Within r2SCAN ΔSCF on r2SCAN+rVV10 geometries, an O atom (bonded to C; one of 6 alike) of intact adsorbed dicobalt hexacarbonyl tert-butylacetylene on bare Cu(111) (coverage 0.67 per nm²) (remark: not checked against measurements; partly dissociated, with a bond stretched by over 18%) is found to have a ΔEB(O 1s) + Φ(adsorbate-free surface), relative to gaseous Co2(CO)6(HC≡CtBu), O bonded to C of -3.05 eV, an initial-state part of the O 1s shift (relative to O bonded to C in gaseous CCTBA, after adding the adsorbate-free surface's work function) of -0.37 eV and a final-state (screening) part of the O 1s shift (relative to O bonded to C in gaseous CCTBA, after adding the adsorbate-free surface's work function) of -2.68 eV.

Within r2SCAN ΔSCF, an O atom (neighbours Ga at 1.86 Å (which has 3 O), Ga at 1.91 Å (4 O), Zn at 1.98 Å (4 O); 2.84 Å from the defect) at an O vacancy holding one H (charge -1; as H on metal; the missing O was bonded to 1 Ga and 3 Zn; nearest metals Ga at 1.8 Å, Zn at 2.6 Å, Zn at 2.6 Å, Zn at 2.7 Å and Ga at 2.8 Å) in amorphous GaZnO_x (Ga/Zn = 1/1) (remark: not checked against measurements; a learned potential made the glass; metals trap two of the electrons; includes a lasting rearrangement of the glass; without the cell's charged background, about 0.2 eV higher per unit of positive charge) is found to have an O 1s core-level binding energy shift relative to the O average in the defect-free film of 0.29 eV.